r²SCAN gives an In atom (bonded to 5 O; 3.97 Å from the defect) at an O vacancy (charge 0; the missing O was bonded to 1 In, 1 Ga and 1 Zn; nearest metals Zn at 1.3 Å, Ga at 2.0 Å, In at 2.4 Å, Ga at 3.2 Å and Ga at 3.5 Å) in a-InGaZnO4 (cooling rate 270 K/ps) (remark: not checked against measurements; a learned potential made the glass; with the core hole its sign may differ) an initial-state In 1s binding energy relative to the average for indium in the defect-free film of -0.32 eV and an initial-state contribution to the In 1s binding energy shift, referenced to the same atom with no defect present of 0.14 eV.